First-principles data

Compound	System	Theory	Remark	Result
amorphous In-Zn oxide (In:Zn = 1:5)	Zn atom (bonded to 4 O; 1.86 Å from the defect) at an O vacancy (charge +2; the missing O was bonded to 4 Zn; nearest metals Zn at 1.9 Å, Zn at 2.3 Å, Zn at 2.3 Å, Zn at 2.6 Å and Zn at 3.1 Å)	r²SCAN	such values missed their lab check; a learned potential made the glass	quadrupole coupling C_Q of ⁶⁷Zn -35.0 MHz; field-gradient asymmetry η 0.54
amorphous In-Ga-Zn oxide (In:Ga:Zn = 5:1:3)	Zn atom (bonded to 4 O; 3.98 Å from the defect) at an O vacancy holding two H (charge +2; as one H on metal and a hydroxyl; the missing O was bonded to 3 In and 1 Zn; nearest metals In at 2.0 Å, In at 2.5 Å, In at 2.6 Å, Zn at 2.6 Å and In at 3.6 Å)	HSE06 on r²SCAN geometries	such values missed their lab check; a learned potential made the glass	quadrupole coupling C_Q of ⁶⁷Zn 18.7 MHz
amorphous In-Zn oxide (In:Zn = 1:3)	Zn atom (bonded to 4 O; 2.77 Å from the defect) at interstitial H (charge -1; as H on metal; nearest metals Zn at 1.7 Å, Zn at 1.7 Å, Zn at 2.5 Å, Zn at 2.7 Å and Zn at 2.8 Å)	LAK on r²SCAN geometries	such values missed their lab check; a learned potential made the glass; usually not the lowest form at this charge	quadrupole coupling C_Q of ⁶⁷Zn 31.0 MHz
amorphous InGaZnO4	Zn atom (bonded to 5 O; 3.68 Å from the defect) at an O vacancy holding one H (charge +1; as H on metal; the missing O was bonded to 3 In and 1 Zn; nearest metals In at 2.1 Å, In at 2.3 Å, In at 2.4 Å, Zn at 2.4 Å and Zn at 3.0 Å)	HSE06 on r²SCAN geometries	such values missed their lab check; a learned potential made the glass	quadrupole coupling C_Q of ⁶⁷Zn 31.0 MHz
In-Ga-Zn oxide (amorphous, 2:1:2 metal atomic ratio)	Zn atom (bonded to 4 O; 3.68 Å from the defect) at an O vacancy (charge 0; the missing O was bonded to 1 In, 1 Ga and 2 Zn; nearest metals Zn at 1.5 Å, Ga at 1.7 Å, In at 1.9 Å, Zn at 2.6 Å and Zn at 3.6 Å)	LAK on r²SCAN geometries	such values missed their lab check; a learned potential made the glass; the sign means little, as η is near 1	quadrupole coupling C_Q of ⁶⁷Zn 29.1 MHz
In-Ga-Zn oxide (amorphous, 5:1:6 metal atomic ratio)	Zn atom (bonded to 4 O at 1.95 to 2.00 Å), pristine structure from quench run 4	HSE06 on r²SCAN geometries	such values missed their lab check; a learned potential made the glass	quadrupole coupling C_Q of ⁶⁷Zn 21.4 MHz
In-Ga-Zn oxide (amorphous, 1:3:2 metal atomic ratio)	Zn atom (bonded to 4 O; to 5 O without the defect; 2.59 Å from the defect) at an O vacancy (charge 0; the missing O was bonded to 2 In, 1 Ga and 1 Zn; nearest metals In at 1.4 Å, Ga at 1.6 Å, In at 2.5 Å, Zn at 2.6 Å and Ga at 3.7 Å)	r²SCAN	such values missed their lab check; a learned potential made the glass	quadrupole coupling C_Q of ⁶⁷Zn 25.9 MHz; field-gradient asymmetry η 0.32
In-Ga-Zn oxide (amorphous, 1:1:4 metal atomic ratio)	Zn atom (bonded to 4 O; 2.45 Å from the defect) at interstitial H (charge +1; as a hydroxyl; nearest metals Zn at 2.5 Å, Zn at 2.5 Å, In at 2.6 Å, Zn at 2.7 Å and In at 2.7 Å)	r²SCAN	such values missed their lab check; a learned potential made the glass; includes a lasting rearrangement of the glass	quadrupole coupling C_Q of ⁶⁷Zn -15.4 MHz; field-gradient asymmetry η 0.57
amorphous In-Ga-Zn oxide (In:Ga:Zn = 1:3:6)	Zn atom (bonded to 4 O; 3.85 Å from the defect) at interstitial H (charge -1; as H on metal; nearest metals Zn at 1.6 Å, Zn at 1.7 Å, Ga at 2.3 Å, Zn at 2.9 Å and Zn at 3.0 Å)	r²SCAN	such values missed their lab check; a learned potential made the glass; usually not the lowest form at this charge	quadrupole coupling C_Q of ⁶⁷Zn 31.6 MHz; field-gradient asymmetry η 0.79
In-Ga-Zn oxide (amorphous, 2:1:1 metal atomic ratio)	Zn atom (bonded to 4 O; 3.00 Å from the defect) at an O vacancy (charge 0; the missing O was bonded to 1 Ga and 2 Zn; nearest metals Ga at 1.6 Å, Zn at 1.6 Å, Zn at 2.8 Å, Zn at 3.0 Å and Zn at 3.3 Å)	r²SCAN	such values missed their lab check; a learned potential made the glass	quadrupole coupling C_Q of ⁶⁷Zn -20.0 MHz; field-gradient asymmetry η 0.74
amorphous oxide of Ga and Zn in the atomic ratio 1:1	Zn atom (bonded to 3 O; to 4 O without the defect; 2.62 Å from the defect) at an O vacancy (charge +2; the missing O was bonded to 2 Ga and 2 Zn; nearest metals Ga at 2.5 Å, Zn at 2.6 Å, Zn at 3.0 Å, Ga at 3.1 Å and Zn at 3.1 Å)	r²SCAN	such values missed their lab check; a learned potential made the glass	quadrupole coupling C_Q of ⁶⁷Zn 51.9 MHz; field-gradient asymmetry η 0.04
In-Ga-Zn oxide (amorphous, 3:2:1 metal atomic ratio)	Zn atom (bonded to 5 O; to 4 O without the defect; 2.59 Å from the defect) at interstitial H (charge -1; as a hydroxyl; nearest metals Zn at 2.6 Å, Ga at 2.6 Å, In at 2.8 Å, Ga at 2.9 Å and Zn at 3.3 Å)	r²SCAN	such values missed their lab check; a learned potential made the glass; metals trap two of the electrons, and in HSE06 such forms are almost never as stable as charge +1; includes a lasting rearrangement of the glass	quadrupole coupling C_Q of ⁶⁷Zn 19.5 MHz; field-gradient asymmetry η 0.54